When B3 AlP (under 1 GPa pressure) is calculated with LDA, the m_e* is 0.31 m₀. When In2AlN3 in P-3m1 (+2.4% uniaxial strain along [0001]) is calculated with PBEsol, the m_e* is 0.12 m₀.